tetragonal niobium monoarsenide (space group I41md, tetragonal), isolated 2.95 nm thick (001) slab, 20 atomic layers, unlike faces with the top one Nb-terminated, with 8.3 N atoms/nm² adsorbed in an ordered layer on the top face, 300 K, current along the more conductive in-plane <100> axis / PBEsol + non-self-consistent spin-orbit coupling on rescaled r2SCAN geometries (remark: not checked against measurements) / ballistic conductance per unit width G/W 8.72 G₀/nm / Sharvin conductance per unit cross section GSh/A 0.231 ×10¹⁵ S/m² / specific ballistic conductance (G/A) divided by its bulk value 4.98 / conductivity ratio σ/σ_bulk assuming equal, constant relaxation times 4.33